Computed values

formula	space group	system	experimental value	theory	remark	heat of formation [eV/atom]
Ga2CCl2	P-3m1	-	-	rVV10	-	-0.24
ScInAl₄N₆	Cm	-	-	PET-MAD-S 1.6 (machine-learned potential)	-	-1.43
BiSbTe₃	Cc	-	-	PBE+D3(BJ)	doubtful: it includes the strain energy of another functional's geometry	-0.03
Hf3NbN4	P4/mmm	-	-	MACE-MPA-0 (machine-learned potential)	-	-1.62
Ge₃Si	P-4m2	-	-	MACE-MPA-0 (machine-learned potential)	-	0.01
BaSnN₂C₂S₂Cl₂	Pm	-	-	SevenNet-l3i5 (machine-learned potential)	-	-0.69
murdochite-type Ni₆MnO₈	-	-	-	PBE+U	-	-1.38
ScGe₂SbTe₅	P3m1	-	-	DFT-LDA	doubtful: it includes the strain energy of another functional's geometry	-0.39
Hg₄S₃Te	I-42m	I-42m order	-	SevenNet-l3i5 (machine-learned potential)	-	-0.12
Gd₂AgGe₃	Fmmm	-	-	PBE+U	-	-0.55
MgZn2S2Se	P3m1	-	-	revPBE	-	-0.94
InF₃	P321	-	InF3 (R-3c): formation enthalpy -1189.9 kJ/mol (298 K)	PET-MAD-S 1.6 (machine-learned potential)	-	-2.80
FeNiTi₂O₆	R3	-	-	PBE+U	-	-2.67
HfNb5CN5	P3m1	-	-	r2SCAN meta-GGA	-	-1.24
Hf4TaC5	I4/mmm	-	-	MS2	doubtful: it includes the strain energy of another functional's geometry	-0.93
wurtzite HgSe	-	-	HgSe (F-43m): formation enthalpy -10.35 kcal/mol (298 K)	DFT-LDA	-	-0.19
MgCdZn2O4	Amm2	-	-	SevenNet-l3i5 (machine-learned potential)	-	-1.58
GeSi5N8	Pm	-	-	DFT (PBE)	doubtful: it includes the strain energy of another functional's geometry	-0.82
Na₃LiZn₂S₄	Imm2	-	-	r2SCAN meta-GGA	-	-1.12
rocksalt ScS	-	-	formation enthalpy -413 kJ/mol (NaCl type, 298 K)	DFT-LDA	-	-2.24
TiSnS₃Se	P3m1	-	-	DFT-LDA	doubtful: it includes the strain energy of another functional's geometry	-0.68
GaAl₂SbAs₂	I-4m2	-	-	DFT-LDA	-	-0.28
Li₂MgCrF₇	Ima2	-	-	PBE+U	-	-3.31
RuCuAl4	Cmmm	-	-	optB88-vdW	-	-0.34